BiTi on amorphous HfO2 by r2SCAN (remark: a learned potential made the glass) → Φ$_{m}$,vac (separated metal slab) 3.79 eV, unrelaxed W$_{ad}$ 1.13 J/m^2
Tm$_{2}$O$_{3}$(110)/HfS$_{3}$(001) by r2SCAN+rVV10 with HSE06 band edges (remark: 4f levels left out) → ΔE$_{v}$ (Tm$_{2}$O$_{3}$ relative to HfS$_{3}$) 0.558 eV, ΔE$_{c}$ (Tm$_{2}$O$_{3}$ relative to HfS$_{3}$) 4.27 eV